DFT results

1. clean Ru(0001), tetrakis(dimethylamido)hafnium adsorbed on a full inhibitor layer of butanoic acid (bound by nPrCOOH → C4H7O2* + ½ H2; 6.3 per nm²), 1.57 nm² supercell: optB88-vdW//r2SCAN+rVV10 (remark: not checked against measurements) adsorption energy of the intact molecule, negative when bound -0.76 eV
2. TiN(111), with a full layer of O in the places of the next N, and H on one O in three, carrying the product of O-H* + RuO4 → O* and (RuO4·H)*, H2 adsorbed, 0.93 nm² cell: r2SCAN+rVV10 (remark: not checked against measurements; a structure isn't fully relaxed; includes a rearrangement of the surface; the adsorbed molecule has a nearly broken bond; the reference surface relaxed to a lower form) adsorption energy of the intact molecule, negative when bound -1.09 eV
3. NH2/NH-terminated amorphous Si3N4 (4.3 NH2/nm², 4.3 NH/nm²), bis(ethylbenzene)molybdenum adsorbed, 1.16 nm² supercell: optB88-vdW//r2SCAN+rVV10 (remark: not checked against measurements; a structure isn't fully relaxed; crowded by its periodic images; one patch of a glass that a learned potential made; the slab has a lower form) adsorption energy of the intact molecule, negative when bound -1.24 eV
4. clean W(110), methoxo(methyl)bis(methylcyclopentadienyl)hafnium adsorbed on a full inhibitor layer of bis(dimethylamino)dimethylsilane (bound by SiMe2(NMe2)2 → SiC4H12N* + C2H6N*; 1.3 per nm²), less one molecule per cell,, 1.48 nm² supercell: r2SCAN+rVV10 (remark: not checked against measurements) adsorption energy of the intact molecule, negative when bound -1.98 eV
5. amorphous SiO2 with 4.1 OH per nm², tetrakis(dimethylamido)titanium adsorbed, 1.45 nm² cell: r2SCAN+rVV10 (remark: not checked against measurements; one patch of a glass that a learned potential made; the slab has a lower form) adsorption energy of the intact molecule, negative when bound -1.29 eV
6. bare Mo(110), MoCl5 adsorbed on a full inhibitor layer of N,N-dimethylaniline (bound by PhNMe2 → C8H10N* + ½ H2; 2.0 per nm²), 1.54 nm² cell: rev-vdW-DF2//r2SCAN+rVV10 (remark: not checked against measurements) adsorption energy of the intact molecule, negative when bound -2.36 eV
7. clean Cu(111), (cyclopentadienyl)tris(dimethylamido)hafnium adsorbed on a full inhibitor layer of iodoethane (bound by EtI → C2H5* + I*; 2.7 per nm²), less one molecule per cell,, 1.48 nm² supercell: r2SCAN+rVV10 (remark: not checked against measurements) adsorption energy of the intact molecule, negative when bound -1.19 eV
8. amorphous HfO2 film surface with an areal OH density of 6.7/nm², (cyclopentadienyl)tris(dimethylamido)hafnium adsorbed on a full inhibitor layer of pyrrole (bound by pyrrole + OH* → C4H4N* + H2O; 3.3 per nm²), less one molecule per cell,, 1.19 nm² supercell: ωB97M-V//r2SCAN+rVV10 (remark: not checked against measurements; one patch of a glass that a learned potential made) adsorption energy of the intact molecule, negative when bound -1.50 eV
9. amorphous Al2O3 film surface with an areal OH density of 7.2/nm², H2 adsorbed on a full inhibitor layer of pivalic acid (bound by tBuCOOH + OH* → C5H9O2* + H2O; 3.6 per nm²), 1.11 nm² supercell: r2SCAN+rVV10 (remark: this method missed its lab check on layers' densities and losses; one patch of a glass that a learned potential made; the slab has a lower form) adsorption energy of the intact molecule, negative when bound -0.04 eV